First-principles data

HfZr₄Zn₃ [P4/mmm]
functional: DFT (PBEsol)
density of states N(E) averaged over approximately EF ± 0.4 eV: 0.823 states/eV per atom

ordered Sc₀.₈Ga₀.₂N(010) surface [Immm], 6.7-Å-thick slab
functional: DFT (r2SCAN)
VBM depth below vacuum: 3.9 eV